{"formula": "initially unpassivated, dimerized silicon (100) in the buckled p(2×2) structure, after adsorbing 5.1 bromine atoms per nm²", "case": "removal of one surface atom as SiBr4(g), simulation cell with a 1.18 nm² cross-section parallel to the surface", "xc": "rev-vdW-DF2//r2SCAN+rVV10", "remark": "not checked against measurements; an upper bound", "removal energy (at the easiest site found, with any ligands taken from the surface) [eV]": 5.83}